Computed values

amorphous HfO2 on amorphous SiO2, Hf atom (bonded to 4 O at 1.95 to 2.09 Å and 2 F at 2.11 to 2.24 Å; bonded to the added F; 0.6 Å into the amorphous HfO2 from the interface) at an O vacancy with added 2 F (charge 0; 0.8 Å into the amorphous HfO2 from the interface) in a stack | PBEsol ΔSCF on HSE06 geometries (remark: atoms' shifts narrowly missed their lab check; one small model of the interface; includes a wider rearrangement of the stack; the frozen core made Hf's shifts 21% too large in test molecules) | core-level Hf 4f binding-energy shift (relative to the same atom without the defect): 0.59 eV | initial-state part of the Hf 4f shift (relative to the same atom without the defect): 0.51 eV | final-state (screening) part of the Hf 4f shift (relative to the same atom without the defect): 0.08 eV
HfO2/SiO2/Si(110), Hf atom (bonded to 6 O at 1.95 to 2.33 Å; 3.3 Å from the defect's centre; 3.3 Å into the amorphous HfO2 from the SiO2/HfO2 interface nearest the channel's lower face) at an O vacancy (charge 0; 4.8 Å into the amorphous HfO2 from the SiO2/HfO2 interface nearest the channel's upper face) in a stack | PBEsol ΔSCF on HSE06 geometries (remark: atoms' shifts narrowly missed their lab check; one small model of the interface; a final state kept from drawing electrons into an empty level; the frozen core made Hf's shifts 21% too large in test molecules) | core-level Hf 4f binding-energy shift (relative to the mean line inside the amorphous HfO2 without the defect): -0.04 eV | initial-state part of the Hf 4f shift (relative to the mean line inside the amorphous HfO2 without the defect): 0.10 eV | final-state (screening) part of the Hf 4f shift (relative to the mean line inside the amorphous HfO2 without the defect): -0.14 eV
a-HfO2/a-InGaZn4O7 stack, Hf atom (bonded to 5 O at 1.98 to 2.05 Å; 2.9 Å from the defect's centre; 1.2 Å into the amorphous HfO2 from the interface) at an O vacancy with added 2 H (charge +4; 1.0 Å into the amorphous InGaZn4O7 from the interface) in a stack | HSE06 ΔSCF (remark: atoms' shifts narrowly missed their lab check; one small model of the interface; includes a wider rearrangement of the stack; the passivant doesn't stay bonded at the defect; the frozen core made Hf's shifts 21% too large in test molecules) | core-level Hf 4f binding-energy shift (relative to the same atom without the defect): 0.19 eV